Calculated properties

| crystal | space group | system | theory | 900 K Seebeck coefficient when doped to 1e+18 carriers per cubic centimeter [μV K⁻¹] | 900 K Seebeck coefficient when doped to 1e+19 carriers per cubic centimeter [μV K⁻¹] |
|---|---|---|---|---|---|
| chalcopyrite CdSnAs2 | I-42d | electrons | HSE06 with spin–orbit coupling | -145 | -99 |